a-SiO2 (4.1 OH/nm²), band of the bend of OH bonded to Si (mixed with the Si-O stretch of OH bonded to Si; motion of the slab's own bonds; the 3rd highest in wavenumber of 3 such; 3 modes per cell), 1.5 nm² per periodic cell; GGA-PBEsol (remark: not checked against measurements; one small patch, and a learned potential made the glass; less sure, as it couples to atoms that were held); integrated IR absorption intensity per cell, polarised along the surface normal: 110 km/mol